Simulation summary

Formula  System  Functional  Remark  Result
MoO2(CH3)I on the (111) surface of molybdenum  -  RPBE//rev-vdW-DF2  the same calculation in rev-vdW-DF2 missed its lab check  ΔEf (vs. Mo(s), CH4(g), HI(g), H2O(g), H2(g)) -3.25 eV
F-for-O substitution in amorphous In-Zn oxide with 1 In to every 2 Zn  at an O site originally bonded to Zn at 2.02 Å, Zn at 2.04 Å, In at 2.09 Å, In at 2.16 Å, Fermi level at the conduction band minimum, against ½F2 and ½O2  HSE06  a learned potential made the glass; not checked against measurements; one site in one model  E^f (q = +1) -1.49 eV
SiHI adsorbed on Ni/Si-terminated NiSi(111)  -  r2SCAN+rVV10//rev-vdW-DF2  the same calculation in rev-vdW-DF2 missed its lab check  formation energy referenced to gas-phase SiH4, HI and H2 -1.87 eV
fluorine-on-oxygen substitutional defect in InGaZnO4 (amorphous, 3 K/ps cooling)  at an O site originally bonded to Zn at 1.96 Å, Ga at 2.02 Å, In at 2.19 Å, In at 2.26 Å, Fermi level at the conduction band minimum, against ½F2 and ½O2  DD-PBE0  a learned potential made the glass; not checked against measurements; one site in one model  E^f (q = +1) -0.25 eV; E^f (q = -1) 0.18 eV
self-trapped-hole peroxide state (q = +2) in a-In-Ga-Zn-O with In:Ga:Zn = 1:4:1  on atoms within a few Å of an O site at the top of the valence band, originally bonded to Ga at 1.90 Å, Zn at 1.91 Å, Zn at 1.98 Å, Fermi level at the conduction band minimum, against the perfect film  r²SCAN  a learned potential made the glass; not checked against measurements, and a related check on crystals missed; one site in one model; includes a lasting rearrangement of the glass; the holes would rather be in the valence band  E^f (q = +2) 4.37 eV
CCHCHC(C)CCHO adsorbed on Ru(0001)  -  r2SCAN+rVV10//rev-vdW-DF2  the same calculation in rev-vdW-DF2 missed its lab check  formation energy referenced to gas-phase CH4, H2O and H2 8.27 eV
CHCHCHCHCHCC adsorbed on Cu(111)  -  optB88-vdW//rev-vdW-DF2  the same calculation in rev-vdW-DF2 missed its lab check  formation energy referenced to gas-phase CH4 and H2 10.03 eV
CCHCHC(ads) on O-precovered Rh(111) with an O areal density of 6.0 × 10^14 cm⁻²  1.01 nm² cell  RPBE//rev-vdW-DF2  the same calculation in rev-vdW-DF2 missed its lab check on clean surfaces  formation energy referenced to gas-phase CH4 and H2 6.41 eV; weakening of adsorption relative to the clean surface (positive if weaker) 1.00 eV
interstitial F in amorphous In-Ga-Zn oxide (In:Ga:Zn = 10:1:1)  at a site where it rests at charge -1 as a fluoride ion, with F bonded to In at 2.03 Å, In at 2.08 Å, Fermi level at the conduction band minimum, against ½F2  HSE06 (relaxed in HSE06)  a learned potential made the glass; not checked against measurements; one site in one model  E^f (q = -1) -2.81 eV
PH2 adsorbed on Si-terminated MnP-type RhSi(011) (axes b < a < c)  -  rev-vdW-DF2  this method missed its lab check  formation energy referenced to gas-phase PH3 and H2 -1.14 eV
AlFI3/γ-TiAl(110) (Al-terminated)  -  RPBE//rev-vdW-DF2  the same calculation in rev-vdW-DF2 missed its lab check  formation energy (reference phases: Al(s), HF(g), HI(g), H2(g)) -5.14 eV
CH3NCHCH* on Co/Si-terminated CoSi(100)  -  optB88-vdW//rev-vdW-DF2  the same calculation in rev-vdW-DF2 missed its lab check  formation energy referenced to gas-phase CH4, NH3 and H2 2.69 eV
N-for-O substitution in amorphous Ga-Zn oxide with 5 Ga to every 1 Zn  at an O site originally bonded to Ga at 1.81 Å, Ga at 1.84 Å, Zn at 2.08 Å, Fermi level at the conduction band minimum, against ½N2 and ½O2  HSE06  a learned potential made the glass; not checked against measurements, and a related check on crystals missed; a single hole may be bound too weakly; one site in one model  E^f (q = 0) 4.72 eV
N(ads) on IrAl(110), Al/Ir-terminated  -  r2SCAN+rVV10//rev-vdW-DF2  the same calculation in rev-vdW-DF2 missed its lab check  formation energy referenced to gas-phase NH3 and H2 0.96 eV
Al(CH3CH(CH2)CH3)(acac) adsorbed on Al/Rh-terminated RhAl(110)  acac: acetylacetonate  RPBE//rev-vdW-DF2  the same calculation in rev-vdW-DF2 missed its lab check  formation energy (reference phases: Al(s), CH4(g), H2O(g), H2(g)) 7.78 eV
Ta(N(CH3)2)4 on the Si termination of TaSi2(10-12)  -  rev-vdW-DF2  this method missed its lab check  formation energy (reference phases: Ta(s), CH4(g), NH3(g), H2(g)) 4.87 eV
Ir(MeCp) adsorbed on Ir(211)  -  RPBE//rev-vdW-DF2  the same calculation in rev-vdW-DF2 missed its lab check  formation energy w.r.t. Ir(s) + CH4(g) + H2(g) 5.89 eV
an interstitial N2 molecule in amorphous In-Ga-Zn oxide (In:Ga:Zn = 3:2:1)  at a site beside a void where it rests at charge 0 as an N2 molecule, with N bonded to no metal, and N bonded to no metal, Fermi level at the conduction band minimum, against N2 gas  DD-PBE0  a learned potential made the glass; not checked against measurements; without dispersion; one site in one model  E^f (q = 0) 1.37 eV
interstitial O2 molecule in a-GaZnO with Ga:Zn = 1:5  at a site beside a void where it rests at charge 0 as a triplet O2 molecule, with O bonded to Zn at 2.40 Å, and O bonded to no metal, Fermi level at the conduction band minimum, against O2 gas  DD-PBE0  a learned potential made the glass; not checked against measurements, and a related check on crystals missed; without dispersion; one site in one model  E^f (q = 0) 0.90 eV; E^f (q = -1) -0.71 eV; E^f (q = -2) -1.91 eV
CHCHCCHC on the (111) surface of nickel  -  r2SCAN+rVV10//rev-vdW-DF2  the same calculation in rev-vdW-DF2 missed its lab check  formation energy referenced to gas-phase CH4 and H2 6.33 eV
an O vacancy near the interface of amorphous HfO2 on amorphous InGaZn4O7  5.5 Å into the amorphous InGaZn4O7 from interface 1, at a site bonded to 1 In + 3 Zn, Fermi level at the VBM of amorphous InGaZn4O7, against O2 molecules  HSE06  one site in one model; not checked against measurements  defect formation energy E_f for q = 0 3.71 eV
CH3CH(CH3)NCCHNC(CH)CH3* on Al/Co-terminated CoAl(110)  -  optB88-vdW//rev-vdW-DF2  the same calculation in rev-vdW-DF2 missed its lab check; the program warned about an electronic state  formation energy referenced to gas-phase CH4, NH3 and H2 6.39 eV
Cl on O's site in amorphous In-Ga-Zn oxide (In:Ga:Zn = 4:1:1)  at an O site originally bonded to Ga at 2.00 Å, Zn at 2.07 Å, In at 2.27 Å, In at 2.30 Å, Fermi level at the conduction band minimum, against ½Cl2 and ½O2  HSE06  a learned potential made the glass; not checked against measurements; one site in one model; includes a lasting rearrangement of the glass  E^f (q = +1) 1.18 eV
Cl on O's site in amorphous In-Ga oxide (In:Ga = 1:1)  at an O site originally bonded to Ga at 1.85 Å, Ga at 1.88 Å, Ga at 2.04 Å, Fermi level at the conduction band minimum, against ½Cl2 and ½O2  r²SCAN  a learned potential made the glass; not checked against measurements; one site in one model  E^f (q = +1) 1.88 eV